crystal  system  functional  remark  activation energy of non-dissociative desorption at 250 °C (Arrhenius) [eV]  log10 of the desorption prefactor of the molecularly adsorbed species in s⁻¹ at 250 °C  log10 of the molecular desorption rate constant in s⁻¹ at 150 °C  log10 of the molecular desorption rate constant in s⁻¹ at 250 °C  log10 of the molecular desorption rate constant in s⁻¹ at 350 °C
a-Si3N4 with 4.3 NH2/nm² and 4.3 NH/nm²  (tert-butyl)phosphine adsorbed, 1.16 nm² cell  transition-state theory on r2SCAN+rVV10  not checked against measurements; one patch of a glass that a learned potential made; the slab has a lower form  0.42  16.2  11.2  12.2  12.8
dried amorphous SiO2, with strained, exposed Si and 1.4 free OH per nm²  tricarbonyl(trimethylenemethane)ruthenium adsorbed, 1.45 nm² cell  transition-state theory on r2SCAN+rVV10  not checked against measurements; one patch of a glass that a learned potential made; the slab has a lower form  0.59  17.6  10.5  11.9  12.8